DFT results

Calculations on Cs3Au2I7 (I4/mmm) with r²SCAN+rVV10 yield a ΔEf of -0.9 eV per atom.

With r²SCAN, we obtain for V2Ni3B2 (Cmmm) a ΔEf of -0.5 eV per atom.

Calculations on La2FeRhGe4 (Amm2) with r²SCAN yield a ΔEf of -0.7 eV per atom.

Calculations on Ba3PBr2 (Fddd) with r²SCAN+rVV10 yield a ΔEf of -1.9 eV per atom.

Calculations on Y3ZnS (Pnma) with r²SCAN+rVV10 yield a ΔEf of -1.1 eV per atom.

Calculations on La7Co2In3 (Cmmm) with r²SCAN yield a ΔEf of -0.3 eV per atom.

Calculations on Sr4Pd4Si3 (C2/c) with r²SCAN yield a ΔEf of -0.7 eV per atom.

With r²SCAN, we obtain for ScCuZnAl (F-43m) a ΔEf of -0.4 eV per atom.